Formula	System	Method	Remark	(0/-1) transition level above the valence band maximum under +2% biaxial (001) in-plane strain, for the lowest-energy orientation [eV]
diamond cubic Si	Pd–H defect pair (Pd_Si–H_i), minimum-energy configuration at every charge state	HSE06 hybrid DFT	the spin is unsure; it may have changed its form	0.653